Computed values

C$_{13}$H$_{16}$FN$_5$O$_2$S$_2$ in P-1, no. 2 by r2SCAN+rVV10 shifted to the HSE06 gap -> n(0) 1.78, ε$_{inf}$ 3.17, index of refraction at 589 nm 1.83, static electronic birefringence 0.237, optical anisotropy Δn (589 nm) 0.279, Abbe number V$_d$ 21
CaC2O4N4H6 in P21/c by r2SCAN+rVV10 shifted to the HSE06 gap -> n(0) 1.60, ε$_{inf}$ 2.57, index of refraction at 589 nm 1.62, static electronic birefringence 0.123, optical anisotropy Δn (589 nm) 0.130, Abbe number V$_d$ 59
yavapaiite-type BaSn(PO$_4$)$_2$ by r2SCAN shifted to the HSE06 gap -> n(0) 1.65, ε$_{inf}$ 2.72, index of refraction at 589 nm 1.66, static electronic birefringence 0.041, optical anisotropy Δn (589 nm) 0.043, Abbe number V$_d$ 68
C7H5FO2 in P21/c by r2SCAN+rVV10 shifted to the HSE06 gap -> n(0) 1.77, ε$_{inf}$ 3.12, index of refraction at 589 nm 1.82, static electronic birefringence 0.346, optical anisotropy Δn (589 nm) 0.394, Abbe number V$_d$ 20
CaSn$_5$Se$_6$ in C2/m, no. 12 by r2SCAN+rVV10 shifted to the HSE06 gap -> n(0) 4.68, ε$_{inf}$ 21.9, index of refraction at 589 nm 4.89, static electronic birefringence 0.185, optical anisotropy Δn (589 nm) 0.244, E$_{onset}$ (direct absorption, α = 1/μm) 0.65 eV
K6SrBr8 in Fm-3m by r2SCAN+rVV10 shifted to the HSE06 gap -> n(0) 1.61, ε$_{inf}$ 2.58, index of refraction at 589 nm 1.63, Abbe number V$_d$ 38, E$_{onset}$ (direct absorption, α = 1/μm) 5.79 eV, calculated offset of the absorption onset above the band gap 0.01 eV
BaLaMnN$_4$ in P2$_1$/m, no. 11 by r2SCAN shifted to the HSE06 gap -> n(0) 2.60, ε$_{inf}$ 6.75, index of refraction at 589 nm 2.99, static electronic birefringence 0.108, optical anisotropy Δn (589 nm) 0.108, E$_{onset}$ (direct absorption, α = 1/μm) 2.17 eV
AgAsO3 in C2/c by r2SCAN shifted to the HSE06 gap -> n(0) 1.91, ε$_{inf}$ 3.66, index of refraction at 589 nm 1.97, static electronic birefringence 0.100, optical anisotropy Δn (589 nm) 0.112, E$_{onset}$ (direct absorption, α = 1/μm) 2.89 eV
FrCuF$_3$ in I4/mcm, no. 140 by r2SCAN shifted to the HSE06 gap -> n(0) 1.62, ε$_{inf}$ 2.62, index of refraction at 589 nm 1.64, static electronic birefringence 0.123, optical anisotropy Δn (589 nm) 0.145, Abbe number V$_d$ 40
AcTiTaO$_6$ in C2, no. 5 by r2SCAN shifted to the HSE06 gap -> n(0) 2.04, ε$_{inf}$ 4.18, index of refraction at 589 nm 2.09, static electronic birefringence 0.078, optical anisotropy Δn (589 nm) 0.085, Abbe number V$_d$ 34
NaLi2VBr6 in R3 by r2SCAN+U+rVV10 shifted to the HSE06 gap -> n(0) 1.91, ε$_{inf}$ 3.66, index of refraction at 589 nm 2.00, static electronic birefringence 0.009, optical anisotropy Δn (589 nm) 0.022, E$_{onset}$ (direct absorption, α = 1/μm) 2.64 eV
Rb$_2$PbNb$_2$O$_7$ in Imm2, no. 44 by r2SCAN shifted to the HSE06 gap -> n(0) 2.09, ε$_{inf}$ 4.37, index of refraction at 589 nm 2.15, static electronic birefringence 0.055, optical anisotropy Δn (589 nm) 0.060, Abbe number V$_d$ 26
dimorphite (As4S3) in Pnma by r2SCAN+rVV10 shifted to the HSE06 gap -> n(0) 2.59, ε$_{inf}$ 6.71, index of refraction at 589 nm 2.79, static electronic birefringence 0.059, optical anisotropy Δn (589 nm) 0.057, E$_{onset}$ (direct absorption, α = 1/μm) 3.08 eV
Rb$_2$K$_3$TlBr$_6$ in C2/m, no. 12 by r2SCAN+rVV10 shifted to the HSE06 gap -> n(0) 1.71, ε$_{inf}$ 2.91, index of refraction at 589 nm 1.74, static electronic birefringence 0.006, optical anisotropy Δn (589 nm) 0.007, Abbe number V$_d$ 28
KScSn$_2$Br$_8$ in P2/m, no. 10 by r2SCAN+rVV10 shifted to the HSE06 gap -> n(0) 2.10, ε$_{inf}$ 4.41, index of refraction at 589 nm 2.23, static electronic birefringence 0.052, optical anisotropy Δn (589 nm) 0.089, Abbe number V$_d$ 11
TaNbV$_2$O$_6$ in R3, no. 146 by r2SCAN+U shifted to the HSE06 gap -> n(0) 2.83, ε$_{inf}$ 7.99, index of refraction at 589 nm 3.38, static electronic birefringence 0.246, optical anisotropy Δn (589 nm) 0.569, E$_{onset}$ (direct absorption, α = 1/μm) 1.50 eV
NaCaHoH$_6$ in P-6, no. 174 by r2SCAN shifted to the HSE06 gap -> n(0) 1.97, ε$_{inf}$ 3.90, index of refraction at 589 nm 2.04, static electronic birefringence 0.010, optical anisotropy Δn (589 nm) 0.002, Abbe number V$_d$ 20
HgPdF$_5$ in C2/c, no. 15 by r2SCAN shifted to the HSE06 gap -> n(0) 2.06, ε$_{inf}$ 4.25, index of refraction at 589 nm 2.35, static electronic birefringence 0.497, optical anisotropy Δn (589 nm) 0.984, E$_{onset}$ (direct absorption, α = 1/μm) 2.39 eV
NH$_4$OCN in P4/nmm, no. 129 by r2SCAN+rVV10 shifted to the HSE06 gap -> n(0) 1.61, ε$_{inf}$ 2.60, index of refraction at 589 nm 1.63, static electronic birefringence 0.379, optical anisotropy Δn (589 nm) 0.400, Abbe number V$_d$ 53
C$_8$H$_{10}$Br$_2$N$_6$Zn in P-1, no. 2 by r2SCAN+rVV10 shifted to the HSE06 gap -> n(0) 1.77, ε$_{inf}$ 3.14, index of refraction at 589 nm 1.82, static electronic birefringence 0.170, optical anisotropy Δn (589 nm) 0.187, Abbe number V$_d$ 23
K$_2$GeTeS$_2$ in C2/m, no. 12 by r2SCAN+rVV10 shifted to the HSE06 gap -> n(0) 2.13, ε$_{inf}$ 4.52, index of refraction at 589 nm 2.26, static electronic birefringence 0.321, optical anisotropy Δn (589 nm) 0.440, E$_{onset}$ (direct absorption, α = 1/μm) 2.80 eV
RbTlHg$_2$Se$_4$ in I222, no. 23 by r2SCAN+rVV10 shifted to the HSE06 gap -> n(0) 2.61, ε$_{inf}$ 6.83, index of refraction at 589 nm 3.05, static electronic birefringence 0.517, optical anisotropy Δn (589 nm) 0.702, E$_{onset}$ (direct absorption, α = 1/μm) 2.16 eV
RbNiCoCl6 in P312 by r2SCAN+U+rVV10 shifted to the HSE06 gap -> n(0) 1.85, ε$_{inf}$ 3.41, index of refraction at 589 nm 1.92, static electronic birefringence 0.057, optical anisotropy Δn (589 nm) 0.078, Abbe number V$_d$ 14
C$_{15}$H$_{16}$N$_2$O$_2$ in P-1, no. 2 by r2SCAN+rVV10 shifted to the HSE06 gap -> n(0) 1.73, ε$_{inf}$ 3.00, index of refraction at 589 nm 1.77, static electronic birefringence 0.241, optical anisotropy Δn (589 nm) 0.274, Abbe number V$_d$ 23
MgMoF$_5$ in P2$_1$/c, no. 14 by r2SCAN+U shifted to the HSE06 gap -> n(0) 1.52, ε$_{inf}$ 2.33, index of refraction at 589 nm 1.54, static electronic birefringence 0.013, optical anisotropy Δn (589 nm) 0.013, Abbe number V$_d$ 57
C$_{10}$H$_{23}$N$_2$O$_2$PS$_2$ in P-1, no. 2 by r2SCAN+rVV10 shifted to the HSE06 gap -> n(0) 1.63, ε$_{inf}$ 2.65, index of refraction at 589 nm 1.65, static electronic birefringence 0.111, optical anisotropy Δn (589 nm) 0.127, Abbe number V$_d$ 36
K3Sc3SnS8 in R-3m by r2SCAN shifted to the HSE06 gap -> n(0) 2.31, ε$_{inf}$ 5.33, index of refraction at 589 nm 2.44, static electronic birefringence 0.220, optical anisotropy Δn (589 nm) 0.243, E$_{onset}$ (direct absorption, α = 1/μm) 1.60 eV
perovskite SrCeO$_3$ by r2SCAN shifted to the HSE06 gap -> n(0) 2.03, ε$_{inf}$ 4.11, index of refraction at 589 nm 2.08, static electronic birefringence 0.020, optical anisotropy Δn (589 nm) 0.021, Abbe number V$_d$ 25
C$_{15}$H$_{13}$BrN$_2$O in P2$_1$, no. 4 by r2SCAN+rVV10 shifted to the HSE06 gap -> n(0) 1.80, ε$_{inf}$ 3.23, index of refraction at 589 nm 1.85, static electronic birefringence 0.192, optical anisotropy Δn (589 nm) 0.226, Abbe number V$_d$ 19
NaPdF4 in P21/c by r2SCAN shifted to the HSE06 gap -> n(0) 1.79, ε$_{inf}$ 3.21, index of refraction at 589 nm 1.92, static electronic birefringence 0.185, optical anisotropy Δn (589 nm) 0.331, E$_{onset}$ (direct absorption, α = 1/μm) 2.74 eV
LiB$_6$C in Amm2, no. 38 by r2SCAN shifted to the HSE06 gap -> n(0) 2.62, ε$_{inf}$ 6.85, index of refraction at 589 nm 2.73, static electronic birefringence 0.336, optical anisotropy Δn (589 nm) 0.422, E$_{onset}$ (direct absorption, α = 1/μm) 3.09 eV
RaLa$_2$ZnS$_5$ in I4/mcm, no. 140 by r2SCAN+rVV10 shifted to the HSE06 gap -> n(0) 2.48, ε$_{inf}$ 6.15, index of refraction at 589 nm 2.62, static electronic birefringence 0.031, optical anisotropy Δn (589 nm) 0.046, E$_{onset}$ (direct absorption, α = 1/μm) 3.19 eV